Calculated properties

We ran r²SCAN on Pd8InGe2 in Immm and found that its reflectance at a wavelength of 450 nm is 57 %, its reflectance at a wavelength of 550 nm is 62 %, its reflectance at a wavelength of 633 nm is 63 % and its reflectance at a wavelength of 650 nm is 63 %.

When Hf2SbTe2 in P2_1/m is calculated with r²SCAN+rVV10, the reflectance at a wavelength of 450 nm is 36 %, the reflectance at a wavelength of 550 nm is 40 %, the reflectance at a wavelength of 633 nm is 38 % and the reflectance at a wavelength of 650 nm is 38 %.

We ran r²SCAN on ZrSb2 in Pnnm and found that its reflectance at a wavelength of 450 nm is 52 %, its reflectance at a wavelength of 550 nm is 50 %, its reflectance at a wavelength of 633 nm is 52 % and its reflectance at a wavelength of 650 nm is 52 %.

We ran r²SCAN+rVV10 on K(NH3)2S in C2/c and found that its reflectance at a wavelength of 450 nm is 9 %, its reflectance at a wavelength of 550 nm is 23 %, its reflectance at a wavelength of 633 nm is 34 % and its reflectance at a wavelength of 650 nm is 34 %.

We ran r²SCAN on TiZnGaAl in Pmmm and found that its reflectance at a wavelength of 450 nm is 50 %, its reflectance at a wavelength of 550 nm is 53 %, its reflectance at a wavelength of 633 nm is 49 % and its reflectance at a wavelength of 650 nm is 49 %.

We ran r²SCAN on CoSn8 in P-62m and found that its reflectance at a wavelength of 450 nm is 75 %, its reflectance at a wavelength of 550 nm is 75 %, its reflectance at a wavelength of 633 nm is 74 % and its reflectance at a wavelength of 650 nm is 74 %.

When LaMg2Ag2In2 in R-3m is calculated with r²SCAN, the reflectance at a wavelength of 450 nm is 49 %, the reflectance at a wavelength of 550 nm is 52 %, the reflectance at a wavelength of 633 nm is 50 % and the reflectance at a wavelength of 650 nm is 50 %.

We ran r²SCAN on NbCoPt2 in P4/mmm and found that its reflectance at a wavelength of 450 nm is 60 %, its reflectance at a wavelength of 550 nm is 60 %, its reflectance at a wavelength of 633 nm is 59 % and its reflectance at a wavelength of 650 nm is 59 %.

When YPtGe2 in Immm is calculated with r²SCAN, the reflectance at a wavelength of 450 nm is 47 %, the reflectance at a wavelength of 550 nm is 48 %, the reflectance at a wavelength of 633 nm is 50 % and the reflectance at a wavelength of 650 nm is 50 %.

We ran r²SCAN on FeB-type YCu in Pnma and found that its reflectance at a wavelength of 450 nm is 45 %, its reflectance at a wavelength of 550 nm is 52 %, its reflectance at a wavelength of 633 nm is 59 % and its reflectance at a wavelength of 650 nm is 61 %.

When WNi4Pd in F-43m is calculated with r²SCAN, the reflectance at a wavelength of 450 nm is 60 %, the reflectance at a wavelength of 550 nm is 70 %, the reflectance at a wavelength of 633 nm is 63 % and the reflectance at a wavelength of 650 nm is 63 %.

When CaCu5-type lanthanum pentanickel in P6/mmm is calculated with r²SCAN, the reflectance at a wavelength of 450 nm is 56 %, the reflectance at a wavelength of 550 nm is 61 %, the reflectance at a wavelength of 633 nm is 63 % and the reflectance at a wavelength of 650 nm is 64 %.

When dibarium nitride in P-3m1 is calculated with r²SCAN+rVV10, the reflectance at a wavelength of 450 nm is 30 %, the reflectance at a wavelength of 550 nm is 27 %, the reflectance at a wavelength of 633 nm is 25 % and the reflectance at a wavelength of 650 nm is 25 %.

We ran r²SCAN on Mg4Rh2SnSi in P-6m2 and found that its reflectance at a wavelength of 450 nm is 46 %, its reflectance at a wavelength of 550 nm is 55 %, its reflectance at a wavelength of 633 nm is 55 % and its reflectance at a wavelength of 650 nm is 55 %.

We ran r²SCAN on AgIn4SnS8 in R3m and found that its reflectance at a wavelength of 450 nm is 27 %, its reflectance at a wavelength of 550 nm is 22 %, its reflectance at a wavelength of 633 nm is 20 % and its reflectance at a wavelength of 650 nm is 20 %.

We ran r²SCAN on Zr3Mn2Ag in P4/mmm and found that its reflectance at a wavelength of 450 nm is 46 %, its reflectance at a wavelength of 550 nm is 55 %, its reflectance at a wavelength of 633 nm is 60 % and its reflectance at a wavelength of 650 nm is 60 %.

When V3AuN in Pm-3m is calculated with r²SCAN, the reflectance at a wavelength of 450 nm is 48 %, the reflectance at a wavelength of 550 nm is 56 %, the reflectance at a wavelength of 633 nm is 55 % and the reflectance at a wavelength of 650 nm is 54 %.

We ran r²SCAN on BaAgAu4In2 in R-3m and found that its reflectance at a wavelength of 450 nm is 66 %, its reflectance at a wavelength of 550 nm is 65 %, its reflectance at a wavelength of 633 nm is 69 % and its reflectance at a wavelength of 650 nm is 69 %.

We ran r²SCAN on Mg8AgAu2 in C2/m and found that its reflectance at a wavelength of 450 nm is 83 %, its reflectance at a wavelength of 550 nm is 84 %, its reflectance at a wavelength of 633 nm is 84 % and its reflectance at a wavelength of 650 nm is 84 %.

When LaPd5P2 in Immm is calculated with r²SCAN, the reflectance at a wavelength of 450 nm is 44 %, the reflectance at a wavelength of 550 nm is 42 %, the reflectance at a wavelength of 633 nm is 48 % and the reflectance at a wavelength of 650 nm is 48 %.

We ran r²SCAN on LaB2C2 in I4/mcm and found that its reflectance at a wavelength of 450 nm is 29 %, its reflectance at a wavelength of 550 nm is 27 %, its reflectance at a wavelength of 633 nm is 27 % and its reflectance at a wavelength of 650 nm is 26 %.

When PdInGa3 in P2_1/m is calculated with r²SCAN, the reflectance at a wavelength of 450 nm is 76 %, the reflectance at a wavelength of 550 nm is 76 %, the reflectance at a wavelength of 633 nm is 74 % and the reflectance at a wavelength of 650 nm is 74 %.

We ran r²SCAN on PdPt3 in Cmmm and found that its reflectance at a wavelength of 450 nm is 71 %, its reflectance at a wavelength of 550 nm is 77 %, its reflectance at a wavelength of 633 nm is 79 % and its reflectance at a wavelength of 650 nm is 79 %.

We ran r²SCAN on EuNiIn2 in Cmcm and found that its reflectance at a wavelength of 450 nm is 50 %, its reflectance at a wavelength of 550 nm is 50 %, its reflectance at a wavelength of 633 nm is 49 % and its reflectance at a wavelength of 650 nm is 49 %.

When HfZrMoPt in P4mm is calculated with r²SCAN, the reflectance at a wavelength of 450 nm is 56 %, the reflectance at a wavelength of 550 nm is 56 %, the reflectance at a wavelength of 633 nm is 55 % and the reflectance at a wavelength of 650 nm is 55 %.

When CaHg2 in P6/mmm is calculated with r²SCAN, the reflectance at a wavelength of 450 nm is 53 %, the reflectance at a wavelength of 550 nm is 56 %, the reflectance at a wavelength of 633 nm is 75 % and the reflectance at a wavelength of 650 nm is 76 %.

When Y4CuAg2Zn in R-3m is calculated with r²SCAN, the reflectance at a wavelength of 450 nm is 34 %, the reflectance at a wavelength of 550 nm is 43 %, the reflectance at a wavelength of 633 nm is 47 % and the reflectance at a wavelength of 650 nm is 49 %.

When Sc5PSe5 in C2/m is calculated with r²SCAN, the reflectance at a wavelength of 450 nm is 30 %, the reflectance at a wavelength of 550 nm is 23 %, the reflectance at a wavelength of 633 nm is 19 % and the reflectance at a wavelength of 650 nm is 18 %.

We ran r²SCAN on PdAg2Au3 in Fddd and found that its reflectance at a wavelength of 450 nm is 51 %, its reflectance at a wavelength of 550 nm is 60 %, its reflectance at a wavelength of 633 nm is 65 % and its reflectance at a wavelength of 650 nm is 66 %.

We ran r²SCAN on IrAuSb4 in P21/c and found that its reflectance at a wavelength of 450 nm is 54 %, its reflectance at a wavelength of 550 nm is 58 %, its reflectance at a wavelength of 633 nm is 59 % and its reflectance at a wavelength of 650 nm is 59 %.

We ran r²SCAN on Ti2TaGe2 in P4/mbm and found that its reflectance at a wavelength of 450 nm is 47 %, its reflectance at a wavelength of 550 nm is 50 %, its reflectance at a wavelength of 633 nm is 49 % and its reflectance at a wavelength of 650 nm is 50 %.

We ran r²SCAN on TaNi4Ag in F-43m and found that its reflectance at a wavelength of 450 nm is 55 %, its reflectance at a wavelength of 550 nm is 53 %, its reflectance at a wavelength of 633 nm is 63 % and its reflectance at a wavelength of 650 nm is 64 %.